Calculations on the Fe–Be complex (Fe_Ga–Be_i) in wurtzite gallium nitride (lowest-energy structure taken separately for each charge) with r2SCAN (remark: not checked against measurements) yield a lowest eigenvalue of the elastic dipole tensor in charge state 0 (positive for lattice expansion) of 8.9 eV, a second-largest principal component of the elastic dipole tensor for charge state 0 (positive if the defect expands the lattice) of 13.1 eV and a largest principal value of the elastic dipole tensor in charge state 0 (positive for lattice expansion) of 16.8 eV.
With ωB97M-V/C-PCM//B3LYP-D4, we obtain for the aqueous cleavage of the Si-Sb bond of SiH2(OH)-SbH2 (a cluster model of antimony-doped silicon) by acid hydrolysis with H3O⁺ (associative pathway, 3 additional explicit waters, etchant concentration 1 mol/L) (remark: this method missed its lab check; probably too high, as the hydronium must stay beside the bond) a reactant-complex free energy at 25 °C, referenced to the free reactants of 41.7 kJ/mol, a first-TS Gibbs energy measured from the separated reactants, 2 H transfers, 25 °C of 122.1 kJ/mol, a ΔG for forming the first intermediate from the separated reactants at 25 °C, prior to bond cleavage of 90.9 kJ/mol, a G_rel of intermediate 2 (adduct, 25 °C, reference: reactants at infinite separation) of 101.9 kJ/mol, a relative Gibbs energy of TS3 (Si-Sb scission and H transfer, 25 °C, separated reactants = 0) of 104.6 kJ/mol and a product-complex free energy at 25 °C, referenced to the free reactants of -24.1 kJ/mol.